Calculated properties

Crystal & Symmetry & System & Functional & Remark & Result \\
\hline
YTaIBr$_7$ & No. 1 & - & SevenNet-l3i5+D3(BJ) (machine-learned potential) & - & lowest zone-centre optic mode frequency (negative when imaginary) 26.99 cm⁻¹ \\
RuCo2NiSi8 & Pmmm & - & DFT-PBEsol & - & density of states within about 0.4 eV of the Fermi energy 0.338 states/eV per atom; G$_{VRH}$ 64.61 GPa; Young's modulus (Voigt–Reuss–Hill average) 173.8 GPa \\
HfTiN2 & P-6m2 & - & DFT-r2SCAN & - & ρ 9.993 g/cm^3; average nearest-neighbor distance ⟨d$_{NN}$⟩ 2.184 angstrom; a 3.045 angstrom; lattice parameter c 5.262 angstrom \\
AgBiCl$_4$ & - & 2D form & DFT-PBEsol & - & electron affinity χ 4.6 eV \\
SrFeCO2 & P4/mmm & spins alternating (110) planes & DFT-PBE & - & total magnetic moment per atom 0.0 Bohr magnetons per atom \\
TaW & Pm-3m & - & MACE-MPA-0 (machine-learned potential) & - & polycrystalline longitudinal sound velocity 4.869 km/s; polycrystalline transverse sound velocity 2.308 km/s; θ$_D$^el 300.2 K \\
TaNbCN & P3m1 & -1.2% biaxial strain in the (10-10) plane & DFT-PBEsol & - & atomic volume 13 Å3/atom \\
GeSiN$_2$O & No. 8 & -1% uniaxial strain along [100] & PET-OMat-S (machine-learned potential) & - & strain energy E$_s$ 0.646 meV/atom; uniaxial stress (tension positive) -1.657 GPa \\
CsLuS$_2$ & No. 166 & - & DFT-PBE & - & lowest zone-centre optic mode frequency (negative when imaginary) 53.46 cm⁻¹; direction-averaged optical dielectric constant 5.078; static refractive index n(0) averaged over directions 2.253; optical anisotropy Δn (n$_e$ − n$_o$) -0.145 \\
In$_2$GeSiO$_7$ & No. 8 & +1.2% biaxial strain in the (001) plane & DFT-PBEsol & - & calculated VBM–CBM gap 2.3 eV \\
Cd$_3$Te$_3$O$_{10}$ & No. 4 & - & r²SCAN+D4 & doubtful: it includes the strain energy of another functional's geometry & formation energy from the elements -1.3 eV/atom \\
PtSeTe & - & 2D form, +1% biaxial strain in its plane & DFT-r2SCAN & doubtful & work function φ 5.1 eV \\
Sn$_3$Ge$_2$SiN$_8$ & No. 6 & - & RPBE & doubtful & m$_h$* (harmonic average over directions) 1.808 m₀ \\
Sc4Se3Te3 & C2/m & - & DFT (LDA) & doubtful: the gap is so narrow that the bands may be inverted & effective mass of electrons 0.24 m₀ \\
SrPbRhO$_4$ & No. 107 & - & MACE-MPA-0 (machine-learned potential) & without LO-TO splitting & highest optical phonon frequency at Γ 556 cm⁻¹ \\
PdPtTe$_2$Se$_2$ & No. 10 & on the lattice of PdNiTe2Se2 & DFT (LDA) & - & density of states within about 0.2 eV of the Fermi energy 0.427 states/eV per atom \\
Sc$_2$FeAlO$_6$ & No. 146 & - & PET-OMat-S (machine-learned potential) & without LO-TO splitting & highest optical phonon frequency at Γ 646 cm⁻¹ \\
Zn2SSe & P3m1 & -1.5% biaxial strain in the (0001) plane & PET-OMat-S (machine-learned potential) & - & atomic volume 21 Å3/atom \\
FeTe & - & sheet & DFT-r2SCAN & doubtful & work function φ 4.9 eV \\
SiGe & No. 8 & -0.8% biaxial strain in the (010) plane & Tersoff (force field) & - & lowest zone-centre optic mode frequency (negative when imaginary) 142.2 cm⁻¹ \\
Zr3Nb3Ga2 & Pmm2 & - & PET-MAD-S 1.6 (machine-learned potential) & - & G$_{VRH}$ 48.82 GPa; Young's modulus (Voigt–Reuss–Hill average) 127.0 GPa \\
Cu$_4$In$_3$GaO$_8$ & No. 164 & +0.75% biaxial strain in the (0001) plane & DFT-PBEsol & - & lattice strain Δd/d$_0$ of the (0001) planes -0.447 % \\
WSSe & No. 8 & -1.6% biaxial strain in the (100) plane & PBE+D3(BJ) & - & atomic volume 18 Å3/atom \\
In$_3$AlO$_6$ & No. 146 & +0.8% biaxial strain in the (0001) plane & PET-OMat-S (machine-learned potential) & - & atomic volume 12 Å3/atom \\